First-principles data

(101)-oriented alpha-cristobalite SiO2 with 4.9 Q3 Si-OH surface sites per nm², band of the symmetric C-H stretch of CH3 bonded to Si (3 modes per cell) at the reacting site before the step O-SiMe3* + GaMe3 → O-GaMe2* + SiMe4 (earlier: SiMe3(NMe2) binds at O-H and loses NMe2 as HNMe2), 1.6 nm² supercell by rev-vdW-DF2 (remark: not checked against measurements) => absolute IR intensity A per cell (E-field perpendicular to the surface) 2.5 km/mol
Si(110) surface with all other sites capped by H, band of the rock of GeH3 bonded to Ge (4 modes per cell) at the reacting site after the step Ge2H6(g) → GeH3* + GeH3* (at two bonded surface atoms (bare Ge and bare Ge)), 1.3 nm² supercell by PBEsol (remark: not checked against measurements; the product may have lower forms; rough, from few k-points) => IR intensity per cell summed over both in-plane directions 1.2 km/mol
InGaZnO4 (amorphous, surface OH: 6.9 nm⁻²), band of the O-H stretch of hydrogen-bonded OH bonded to Ga and In (one mode per cell) at the reacting site after the step O-MoO2Cl* + H2O → O-MoO2(OH)* + HCl (earlier: MoO2Cl2 binds at O-H and loses Cl as HCl), 1.2 nm² supercell by PBEsol (remark: not checked against measurements; one small patch, and a learned potential made the glass; the product may have lower forms; rough, from few k-points) => IR intensity per cell summed over both in-plane directions 520 km/mol